Computed values

formula; space group; method; result
Cu3Ag; Pmmm; r²SCAN; computed bandgap energy 0.00 eV
Tl2AgIrCl6; Fm-3m; r2SCAN+rVV10; "Bader volume averaged over Tl sites 30.7 Å³; Bader volume averaged over Ag sites 16.8 Å³; Bader volume averaged over Ir sites 14.7 Å³; Bader volume averaged over Cl sites 25.3 Å³"